Simulation summary

We ran DFT (r2SCAN) on ScZnSn (P6₃/mmc) and found that its interband ε2 (3 eV) is 17 and its interband ε2 (5 eV) is 9.1.
We ran DFT (r2SCAN) on Ta₄AlB (P4/mcc) and found that its interband ε2 (0.5 eV) is 32, its interband ε2 (0.75 eV) is 29, its interband ε2 (1 eV) is 25, its interband ε2 (1.25 eV) is 28, its interband ε2 (1.5 eV) is 29 and its interband ε2 (2 eV) is 27.
When InV₂Cl₆ (P3̄1m) is calculated with r2SCAN+U+rVV10, the interband ε2 (0.5 eV) is 3.8, the interband ε2 (0.75 eV) is 11, the interband ε2 (1 eV) is 5.8, the interband ε2 (1.25 eV) is 2.3, the interband ε2 (1.5 eV) is 0.63 and the interband ε2 (2 eV) is 0.03.
We ran DFT (r2SCAN) on Ba₂AuIn₇ (P4mm) and found that its interband ε2 (3 eV) is 14 and its interband ε2 (5 eV) is 4.2.